## Pd2HfGa (space group Fm-3m)
DFT-PBE results
net magnetic moment μ: 0.00 Bohr magnetons per atom

## Ba1 Br4 Fe1 (space group P-42_1c, tetragonal)
DFT-r2SCAN results
crystallographic density D_x: 4.18 g/cm^3
energy relative to competing phases: 32 meV per atom
E_coh: 3.61 eV atom⁻¹